formula & case & theory & remark & result \\
\hline
elementary step O2* → 2O* on the Ir(211) surface & - & r2SCAN+rVV10//rev-vdW-DF2 & the same calculation in rev-vdW-DF2 missed its lab check; it probably has a faster way to split & transition-state energy relative to the adsorbed reactant 0.04 eV; apparent activation barrier, referenced to the gas-phase reactant -2.49 eV \\
surface reaction C2H4* → CH2CH* + H* on the Si-terminated MnP-type RhSi(011) surface (axes b < a < c) & - & r2SCAN+rVV10//rev-vdW-DF2 & the same calculation in rev-vdW-DF2 missed its lab check & transition-state energy relative to the adsorbed reactant 0.90 eV; apparent activation barrier, referenced to the gas-phase reactant -0.29 eV \\
loss of one O atom from adsorbed MoOCl4 to the Mo(110) surface, leaving MoCl4* and O*, at a chlorine precoverage of 8.0 atoms per nm² & cell cross-section 1.12 nm^2 & rev-vdW-DF2 & this method missed its lab check on clean surfaces' barriers; the layer rearranges into a higher form than its reference, and a lower one may exist; an adsorbed state may be short-lived & transition-state energy relative to the adsorbed reactant 0.46 eV \\
dissociation step Mo(HCl)N(ad) → MoN(ad) + HCl(ad) on β-Mo2N(001) with mixed Mo/N termination & - & optB88-vdW//rev-vdW-DF2 & the same calculation in rev-vdW-DF2 missed its lab check & transition-state energy relative to the adsorbed reactant 0.31 eV \\
SiI2N(CH3)2* → SiIN(CH3)2* + I* on Si-terminated TiSi(210) (b < c < a) & - & RPBE//rev-vdW-DF2 & - & transition-state energy relative to the adsorbed reactant 0.09 eV \\
TaN(10-11) surface reaction CH3I* → CH3* + I* (ε phase, N-terminated slab) & - & optB88-vdW//rev-vdW-DF2 & the same calculation in rev-vdW-DF2 missed its lab check & transition-state energy relative to the adsorbed reactant 0.44 eV; apparent activation barrier, referenced to the gas-phase reactant -1.10 eV \\
the reaction Ru(cyclo[C(CH2CH3)CCHCHCH])(EtCp)* → Ru(EtCp)* + cyclo[C(CH2CH3)CCHCHCH]* on Ru(10-15) & - & rev-vdW-DF2 & this method missed its lab check; the barrier may be too low, as DFT didn't follow the whole path & transition-state energy relative to the adsorbed reactant 1.07 eV \\
surface decomposition of SiBr2Cl* to SiBr2* + Cl* on the Si termination of tetragonal-phase MoSi2(112) & - & rev-vdW-DF2 & this method missed its lab check; the saddle has no imaginary mode on a rigid slab & transition-state energy relative to the adsorbed reactant 0.19 eV \\
the reaction HCOOH* → HCOO* + H* on Ni(111) & - & rev-vdW-DF2 & this method missed its lab check & transition-state energy relative to the adsorbed reactant 0.37 eV; apparent activation barrier, referenced to the gas-phase reactant -0.30 eV \\
the reaction TaH3(Cp)* → TaH3* + (Cp)* on Si-terminated TaSi2(10-12) & - & RPBE//rev-vdW-DF2 & the surface itself rearranges; a much lower path may exist; DFT didn't follow the whole path & transition-state energy relative to the adsorbed reactant 2.68 eV \\
the reaction CH* → C* + H* on Rh(211) & - & rev-vdW-DF2 & this method missed its lab check & transition-state energy relative to the adsorbed reactant 0.72 eV \\
the reaction Sc(C2H5)I2* → Sc(C2H4)I2* + H* on Al/Sc-terminated Al3Sc(111) & - & rev-vdW-DF2 & this method missed its lab check; the barrier may be too low, as DFT didn't follow the whole path & transition-state energy relative to the adsorbed reactant 0.77 eV \\
dissociation of adsorbed BBB into B2* and B* on Al-terminated θ-CuAl2(001) & - & rev-vdW-DF2 & this method missed its lab check; the saddle has no imaginary mode on a rigid slab & transition-state energy relative to the adsorbed reactant 0.74 eV \\
*CH3CH(CH3)NCHCNCH(CH3)CH3 → *CH3CH(CH3)NCHCNC(CH3)CH3 + *H on NiSi2(111) (Si-terminated) & - & RPBE//rev-vdW-DF2 & - & transition-state energy relative to the adsorbed reactant 0.74 eV \\
decomposition of chemisorbed or physisorbed CHCHN to surface-bound CCHN and H on Al/Ni-terminated NiAl(110) & - & r2SCAN+rVV10//rev-vdW-DF2 & the same calculation in rev-vdW-DF2 missed its lab check & transition-state energy relative to the adsorbed reactant 1.01 eV \\
the reaction SiH2I* → SiH2* + I* on Co/Si-terminated CoSi(100) & - & RPBE//rev-vdW-DF2 & the saddle has no imaginary mode on a rigid slab & transition-state energy relative to the adsorbed reactant 0.15 eV \\
decomposition of chemisorbed or physisorbed CH3CO to surface-bound CH3C and O on Ni/Si-terminated NiSi(111) & - & RPBE//rev-vdW-DF2 & - & transition-state energy relative to the adsorbed reactant 0.79 eV \\
the reaction Al(acac)(CH3)2* → Al(acac)(CH3)* + CH3* on Al/Rh-terminated RhAl(110) & acac: acetylacetonate & RPBE//rev-vdW-DF2 & the saddle has no imaginary mode on a rigid slab; an earlier saddle may be higher; the reactant is unbound in this method, so this means little & transition-state energy relative to the adsorbed reactant 0.25 eV \\
reaction cyclo[CCCHCHCHCH]* → CCHCHCHCHC* on Ru/Si-terminated CsCl-type RuSi(110) & - & optB88-vdW//rev-vdW-DF2 & the same calculation in rev-vdW-DF2 missed its lab check & transition-state energy relative to the adsorbed reactant 1.20 eV \\
SiHCH3* → CH3* + SiH* on Co(0001) & - & RPBE//rev-vdW-DF2 & - & transition-state energy relative to the adsorbed reactant 1.31 eV \\
N2* ⟶ 2 N* on RuAl(100) with Al termination & - & r2SCAN+rVV10//rev-vdW-DF2 & the same calculation in rev-vdW-DF2 missed its lab check & transition-state energy relative to the adsorbed reactant 1.08 eV; apparent activation barrier, referenced to the gas-phase reactant 0.37 eV \\
CH2OH(a) → CH2(a) + OH(a), Ti5Si3(0001), Si/Ti termination & - & RPBE//rev-vdW-DF2 & its magnetic state may differ from rev-vdW-DF2's; the program warned about an electronic state & transition-state energy relative to the adsorbed reactant 0.14 eV \\
the reaction AlH(CH3)2* → Al(CH3)2* + H* on Al-terminated Al3Ta(110) & - & rev-vdW-DF2 & this method missed its lab check; the top lies below the separated reactants or products & transition-state energy relative to the adsorbed reactant 0.45 eV; apparent activation barrier, referenced to the gas-phase reactant -1.25 eV \\
SiCl2F(ads) → SiCl2(ads) + F(ads) on Ni-terminated δ-Ni2Si(100) (axes b < a < c) & - & RPBE//rev-vdW-DF2 & - & transition-state energy relative to the adsorbed reactant 1.20 eV \\
the reaction CH3CH2OH* → CH3CH2O* + H* on W(110) & - & RPBE//rev-vdW-DF2 & - & transition-state energy relative to the adsorbed reactant 0.45 eV; apparent activation barrier, referenced to the gas-phase reactant 0.18 eV \\
formation of SiClI2* and an adsorbed chlorine atom from SiCl2I2* on silicon-terminated C49-type TiSi2(021) (Miller indices for a < c < b) & - & rev-vdW-DF2 & this method missed its lab check; a lower path, on which other bonds change too, may exist & transition-state energy relative to the adsorbed reactant 0.49 eV; apparent activation barrier, referenced to the gas-phase reactant -0.13 eV \\
elementary step CNH2* → NH2* + C* on the silicon-terminated (011) surface of PtSi (indexed with b < a < c) & - & r2SCAN+rVV10//rev-vdW-DF2 & the same calculation in rev-vdW-DF2 missed its lab check; the surface itself rearranges; a much lower path may exist & transition-state energy relative to the adsorbed reactant 1.80 eV \\
*CH3CHCH2 → *CH3CHCH + *H on Mo3Si(110) (Si-terminated) & - & RPBE//rev-vdW-DF2 & - & transition-state energy relative to the adsorbed reactant 0.72 eV; apparent activation barrier, referenced to the gas-phase reactant 0.80 eV \\
reaction Ir(cyclo[CCH2CH2CHCHCH2CH2CH])(EtCp)* → Ir(EtCp)* + cyclo[CCH2CH2CHCHCH2CH2CH]* on Si-terminated IrSi(011) (axes b < a < c) & - & optB88-vdW//rev-vdW-DF2 & the same calculation in rev-vdW-DF2 missed its lab check; the path may rise further; the barrier may be far too high, as the path may not begin at the reactant's lowest pose; only an estimate, as no saddle converged & transition-state energy relative to the adsorbed reactant 1.34 eV \\
reaction ZrBr4* → ZrBr3* + Br* on Si-terminated ZrSi2(021) (axes c < a < b) & - & rev-vdW-DF2 & this method missed its lab check & transition-state energy relative to the adsorbed reactant 0.31 eV; apparent activation barrier, referenced to the gas-phase reactant -1.44 eV \\
decomposition of chemisorbed or physisorbed CH3N(CH3)CH2CHN(CH2)CH3 to surface-bound CH3N(CH3)CH2CHN(CH)CH3 and H on Al/Co-terminated CoAl(110) & - & RPBE//rev-vdW-DF2 & - & transition-state energy relative to the adsorbed reactant 0.44 eV \\